First-principles data

Within TASK, the AgAsO3 (10-11) surface (R-3) (12.4 Å slab) is found to have a conduction band minimum below the vacuum level of 4.5 eV.
An atomically thin sheet of ordered Zr0.5Ti0.5I2 (Cm) (2-layer) was studied in HSE06+D3, where its conduction band minimum below the vacuum level equals 3.9 eV.